DFT results

Zr₆CO₅ (space group P4/mmm, no. 123) by SevenNet-l3i5 (machine-learned potential) => formation energy per atom -2.1 eV per atom
Pd₂Zn₃ (space group P3̄m1, no. 164) by HSE06 => formation energy per atom -0.5 eV per atom